amorphous TiO1.71N0.19/Ge7Sn stack
functional: r2SCAN with hybrid band edges
remark: a learned potential made the glass; this method failed its lab check
electron barrier height: 1.299 eV
hole barrier height: 2.593 eV